{"compound": "thermal Ir ALD on Ir(211) using (MeCp)Ir(COD) followed by O2 and then H2", "system": "doses: 10 Pa for 2 s then 100 Pa for 10 s then 100 Pa for 10 s, with 5 s purges, cod: 1,5-cyclooctadiene", "method": "a mean-field microkinetic model on rev-vdW-DF2 (worse than guessing on published processes)", "remark": "this model missed its lab check; every site acts as a step edge in the model; the precursor already loosens a ligand as it lands; the model has no sink for the precursor's carbon, so any that stays limits growth; no growth of Ir, with solid C favoured; that may be false, as this functional puts deposition too far uphill", "net Ir growth per cycle (100 °C) [atoms/nm²]": 0.00}